monoclinic MnFe$_{2}$CoNi$_{2}$ (P2/m) by DFT-PBE → theoretical band-gap energy 0.00 eV
MnFePdPt5 (Amm2) by DFT-PBE → theoretical band-gap energy 0.00 eV
fluorite cadmium difluoride, (111) surface plane, 12.7 Å film by HSE06@PBE → theoretical band-gap energy 5.07 eV [experiment: bulk CdF2 (cubic fluorite, Fm-3m): band gap = 8.0 eV]
rhombohedral Lu$_{3}$AlO$_{6}$ (R$\bar{3}$) by DFT (LDA) → theoretical band-gap energy 4.37 eV